DD-PBE0 on HSE06 geometries run on rutile GeO2 (space group P42/mnm), Cd on Ge's site, charge 0, spin 1, about D2h symmetry, nucleus: Ge with 6 O at 1.87 to 1.89 Å, 3.46 Å from the atom with the most spin, mean of 4 alike finished: e²qQ/h of ⁷³Ge = 14.0 MHz, net unpaired spin inside the atomic Voronoi polyhedron = -0.002 electrons
PBEsol on HSE06 geometries run on wurtzite AlN (space group P63mc), Ge on Al's site next to O on N's site, charge +1, spin 1/2, about Cs symmetry, nucleus: Ge with 3 N at 1.89 to 1.90 Å, part of the defect and with the most spin (remark: this charge is never the stable one) finished: e²qQ/h of ⁷³Ge = -10.2 MHz, net unpaired spin inside the atomic Voronoi polyhedron = 0.395 electrons